Tl4ZrS4 (space group C2/m), Zn substituting for Tl (4-fold site), 1 in 12; optPBE-vdW (remark: doubtful: the k-mesh, or the interpolation on it, may be too coarse); total magnetic moment per cell 0.379 μ_B; largest atomic spin magnetic moment 0.017 μ_B
Rb6HgS4 (space group P63mc), Al substituting for Hg, 1 in 4; GGA-PBEsol (remark: doubtful: the moment doesn't fit the electron count, so bands are partly filled on this k-mesh); total magnetic moment per cell 0.556 μ_B; largest atomic spin magnetic moment 0.012 μ_B